Computed values

Task: estimate the r2SCAN result for Ga$_2$BiSbS$_4$ (space group P2) (remark: doubtful: the cell and its end members may not have kept one structure).
Answer: energy relative to the composition-weighted average of GaBiS$_2$ and GaSbS$_2$ in their P2/c forms -1.836 meV per atom